PET-OMat-S+D3(BJ) (machine-learned potential) run on Hf2N2O (space group C2/m), +2% biaxial strain in the (001) plane, other dimensions held finished: energy relative to the unstrained structure = 14.34 meV atom⁻¹, mean in-plane stress (negative in compression) = 9.331 GPa
PET-OMAD-S (machine-learned potential) run on InTaO4 (space group Cmcm), -0.8% biaxial strain in the (001) plane finished: energy relative to the unstrained structure = 0.956 meV atom⁻¹, mean in-plane stress (negative in compression) = -1.303 GPa
PET-OMAD-S (machine-learned potential) run on Al2PAs (space group R3m), -2.4% biaxial strain in the (10-10) plane, other dimensions held finished: energy relative to the unstrained structure = 15.12 meV atom⁻¹, mean in-plane stress (negative in compression) = -4.822 GPa
PET-OMAD-S (machine-learned potential) run on Ge2Sn3C3 (space group Pm), +1.5% uniaxial strain along [100], other dimensions held finished: energy relative to the unstrained structure = 1.941 meV atom⁻¹, uniaxial tensile stress (negative in compression) = 2.312 GPa
r2SCAN+rVV10 run on monoclinic C12H16CdN2S8 (space group C2/m, no. 12), +1.6% (010) biaxial strain, out-of-plane dimension fixed finished: energy relative to the unstrained structure = 0.766 meV atom⁻¹, mean in-plane stress (negative in compression) = 0.543 GPa
PET-MAD-S 1.6 (machine-learned potential) run on rock-salt SnTe, -2.4% [001] uniaxial strain finished: energy relative to the unstrained structure = 6.326 meV atom⁻¹, uniaxial tensile stress (negative in compression) = -2.714 GPa
PET-OMat-S (machine-learned potential) run on orthorhombic CrCu3 intermetallic (space group Pmmn, no. 59), +2% (001) biaxial strain finished: energy relative to the unstrained structure = 6.616 meV atom⁻¹, mean in-plane stress (negative in compression) = 4.179 GPa
PET-OMAD-S (machine-learned potential) run on WAs2 (space group C2/m), +2.4% biaxial strain in the (001) plane, other dimensions held finished: energy relative to the unstrained structure = 18.38 meV atom⁻¹, mean in-plane stress (negative in compression) = 6.836 GPa